Calculated properties

We ran vdW-DF-C09 on a (110)-oriented Mg₂TaN₃ surface (space group C2/c, No. 15) (9.9-Å-thick slab) and found that its ionization potential is 4.2 eV.
When a (100)-oriented K₂NaSbO₄ surface (space group I4̄, No. 82) (6.1-Å-thick slab) is calculated with r2SCAN meta-GGA, the ionization potential is 6.1 eV.
We ran HSE06 hybrid DFT on a (112̄0)-oriented Ga₃BN₃P surface (space group P3m1, No. 156) (7.9-Å-thick slab) and found that its ionization potential is 5.5 eV.
We ran r2SCAN-L on a nanosheet of ZrP₂O₆F₂ (space group P3̄m1, No. 164) (thickness of 3 layers) and found that its ionization potential is 7.9 eV.